First-principles data

AlEt3 adsorbed on amorphous Al2O3 with 7.2 OH per nm², non-dissociative adsorption, θ = 0.90 nm⁻²
functional: r²SCAN+rVV10
remark: not checked against measurements; one small patch, and a learned potential made the glass; counts from the monomer, though the vapour can be largely dimers; the surface is metastable, as it has a lower form
ΔE_ads (negative means binding): -2.03 eV

GaMe2Cl adsorbed on α-cristobalite SiO2(101) with 4.9 single silanols per nm², non-dissociative adsorption, θ = 0.61 nm⁻²
functional: HSE06-D3//r²SCAN+rVV10
remark: the same calculation in r2SCAN+rVV10 missed its lab check; counts from the monomer, though the vapour can be largely dimers
ΔE_ads (negative means binding): -1.18 eV